HgMg2Te5Zn2 [R3m] | DFT-PBEsol | calculated smallest direct gap 0.646 eV
Sc2Se4Sn [Fd-3m] | DFT-HSE06 | calculated smallest direct gap 1.392 eV